- orthorhombic SeO<sub>2</sub> [P2<sub>1</sub>2<sub>1</sub>2<sub>1</sub>, No. 19], sheared by +1.2% between the [100] and [001] axes: MGGAC hole effective mass m<sub>h</sub>* harmonically averaged over directions 5.942 mₑ
- orthorhombic PtAu [Cmmm, No. 65]: hybrid DFT (HSE06) calculated band gap 0.0 eV [measured: Au0.5Pt0.5 (alloy): band gap = 0 eV (metallic, no gap)]